DFT results

elementary step Ir(cyclo[CH₂CH₂CHCHCH₂CHCHCH])(ads) → Ir(ads) + cyclo[CH₂CH₂CHCHCH₂CHCHCH](ads) on the Ir(100) surface by r2SCAN+rVV10//rev-vdW-DF2 (remark: the same calculation in rev-vdW-DF2 missed its lab check; DFT didn't follow the whole path) → ETS − EIS, with the adsorbed reactant as initial state 1.09 eV
the reaction Rh(C2H4)(acac)* → Rh(acac)* + C2H4* on Rh(100), acac: acetylacetonate by optB88-vdW//rev-vdW-DF2 (remark: the same calculation in rev-vdW-DF2 missed its lab check) → ETS − EIS, with the adsorbed reactant as initial state 0.61 eV
reaction MoH2Cp2* → MoHCp2* + H* on Mo(110) precovered with 11.4 O per nm², 1.75 nm² surface supercell by rev-vdW-DF2 (remark: this method missed its lab check on clean surfaces' barriers; an adsorbate's ring lies on the surface, and has nearly left its metal; the layer has a lower arrangement that the search missed; the barrier may be far too high, as the path may not begin at the reactant's lowest pose; the layer rearranges into a higher form than its reference, and a lower one may exist; only an estimate, as no saddle converged) → ETS − EIS, with the adsorbed reactant as initial state 0.76 eV
reaction Ru(cymene)(tmm)* → Ru(cymene)* + tmm* on Ru(0001) precovered with 5.0 H per nm², 1.59 nm² cell, cymene: p-cymene, tmm: trimethylenemethane by r2SCAN+rVV10//rev-vdW-DF2 (remark: the same calculation in rev-vdW-DF2 missed its lab check on clean surfaces' barriers; the search may have missed a lower arrangement of the layer; DFT didn't follow the whole path) → ETS − EIS, with the adsorbed reactant as initial state 1.02 eV